Computed values

At the DFT-HSE06 level, the Si–Si complex (SiY–SiY) in cubic O3Y2 shows a binding energy (positive if they attract) (Si_Y(+1) + Si_Y(+2) → Si_Y–Si_Y(+3)) of 0.55 eV and a binding energy (positive if they attract) (Si_Y(+1) + Si_Y(+1) → Si_Y–Si_Y(+2)) of 0.68 eV.

According to DFT-HSE06, the F–N complex (FO–NO) in α-Al2O3 in R-3c has a binding energy (positive if they attract) (F_O(+1) + N_O(+2) → F_O–N_O(+3)) of -0.60 eV, a binding energy (positive if they attract) (F_O(+1) + N_O(+1) → F_O–N_O(+2)) of -0.15 eV, a binding energy (positive if they attract) (F_O(+1) + N_O(0) → F_O–N_O(+1)) of 0.15 eV, a binding energy (positive if they attract) (F_O(+1) + N_O(-1) → F_O–N_O(0)) of 0.73 eV and a binding energy (positive if they attract) (F_O(-1) + N_O(-1) → F_O–N_O(-2)) of -0.06 eV.